Calculated properties

- quartz (SiO2) (P3_221), substitutional Mg impurity at the Si site next to Li at an interstitial site (Mg_Si–Li_i), charge +1, spin 1, about C2 symmetry, nucleus: Si with 4 O at 1.60 to 1.63 Å, 3.69 Å from the atom with the most spin, mean of 2 alike: DFT-HSE06 (remark: the ground state is unsure; the isotropic part lacks core polarization) principal ²⁹Si hyperfine value (smallest in size) 1.16 MHz, principal ²⁹Si hyperfine value (middle in size) 1.73 MHz, principal ²⁹Si hyperfine value (largest in size) 1.81 MHz
- 4H-SiC (P6_3mc), substitutional As impurity at the Si site next to a substitutional B impurity at the C site (AsSi–BC), 4H polytype, charge +1, spin 1/2, on the quasi-cubic site of C and the quasi-cubic site of Si, about C1 symmetry, nucleus: Si with 3 C at 1.88 to 1.89 Å and 1 B at 1.93 Å, 1.93 Å from the atom with the most spin: DFT-HSE06 (remark: probably depends on the cell's size; the isotropic part lacks core polarization) principal ²⁹Si hyperfine value (smallest in size) 18.3 MHz, principal ²⁹Si hyperfine value (middle in size) 18.5 MHz, principal ²⁹Si hyperfine value (largest in size) 19.4 MHz